r²SCAN ΔSCF on HSE06 geometries predicts that a Hf atom (bonded to 5 O at 1.98 to 2.15 Å; 2.0 Å from the defect's centre; 0.2 Å into the amorphous SiO2 from the SiO2/HfO2 interface nearest the channel's upper face) at an O vacancy (charge 0; 1.5 Å into the amorphous HfO2 from the SiO2/HfO2 interface nearest the channel's upper face) in a stack of HfO₂/SiO₂ gate stack on Si(110) (remark: atoms' shifts narrowly missed their lab check; one small model of the interface; without the defect, a final state kept from drawing electrons into an empty level; a final state kept from drawing electrons into an empty level; the frozen core made Hf's shifts 21% too large in test molecules) has a defect-induced shift in the Hf 4f binding energy of the same atom of -0.62 eV.
HISS gives an O–S defect pair (O_{N}–S_{N}) in wurtzite GaN (space group P6₃mc) (spin-polarized, total moment 1 μB at charge state +1 and 0 μB at charge state 0) (remark: one charge is never the lowest (negative U); the pair isn't bound at some charges) a ΔQ in the one-dimensional configuration coordinate diagram (+1/0) of 4.67 amu^½ Å and a max. atomic displacement, +1/0 of 0.70 Å.